Simulation summary

clean Si(100)-p(2×2) surface with asymmetric dimers, surface Si atom (bonded to 3 Si, and to Cl of the adsorbate; 0.3 Å below the adsorbate-free surface's top heavy atom) beside reacted HCl (split into Cl (on Si) and H (on Si)), coverage 0.85 per nm² | PBEsol ΔSCF on r2SCAN+rVV10 geometries (remark: other products may be lower) | BE(Si 2p3/2) relative to E_vac of the surface prior to adsorption (single-line experimental calibration) 105.10 eV | Si 2p3/2 binding energy shift relative to the substrate peak 0.76 eV
a-SiO2 (4.1 OH/nm²), Si atom (in C7H8OSi; bonded to O and C, and to 2 O of the surface) of the adsorbed product of the step O-H* + O-SiPh(OMe)2* → (O)2SiPh(OMe)* + MeOH (earlier: SiPh(OMe)3 binds at O-H and loses OMe as MeOH), coverage 0.69 per nm² | r2SCAN ΔSCF on r2SCAN+rVV10 geometries (remark: its lab check passed, but had no case like this; one small patch, and a learned potential made the glass; the surface is metastable, as it has a lower form; the product may have lower forms) | BE(Si 2p3/2) relative to E_vac of the surface prior to adsorption (single-line experimental calibration) 108.08 eV | Si 2p3/2 binding energy shift relative to the substrate peak -0.78 eV | Si 2p3/2 XPS shift due to initial-state effects, measured from the substrate's own peak -0.60 eV | Si 2p3/2 final-state shift vs. the substrate line -0.18 eV